According to HSE06-D3//r2SCAN+rVV10, BCl3 adsorbed on low-cristobalite SiO2(101) with a surface Si–CH3 density of 4.9 nm⁻² (non-dissociative adsorption, θ = 0.61 nm⁻²) (remark: not checked against measurements) has an adsorption energy (negative if bound) of -0.30 eV.
According to HSE06-D3//r2SCAN+rVV10, SiCl4/hydroxylated m-HfO2(001), bridging OH density 7.6 nm⁻² (non-dissociative adsorption, θ = 0.95 nm⁻²) (remark: not checked against measurements) has an adsorption energy (negative if bound) of -1.89 eV.
According to HSE06-D3//r2SCAN+rVV10, adsorption structure of SiCl4 on bare, non-hydroxylated α-Al2O3(0001) (non-dissociative adsorption, θ = 0.73 nm⁻²) (remark: not checked against measurements; at best metastable, as a reacted form is lower in r2SCAN+rVV10) has an adsorption energy (negative if bound) of -0.90 eV.
According to RPBE-D3//r2SCAN+rVV10, NiCp2 adsorbed on bare Si(100), with buckled dimers (p(2×2)) (non-dissociative adsorption, θ = 0.85 nm⁻²) (remark: the same calculation in r2SCAN+rVV10 missed its lab check; partly dissociated, with a bond stretched by over 18%) has an adsorption energy (negative if bound) of -2.44 eV.